DFT results

Ga₄NP₂As (I4̄2m, no. 121), +5.4% shear strain between [110] and [001]; DFT (PBEsol); energy relative to the unstrained cell 12.36 meV/atom; shear stress 4.066 GPa
LaCuGa₂ (R3̄m, no. 166); PET-OMAD-S (machine-learned potential); volume 20.0 Å³ per atom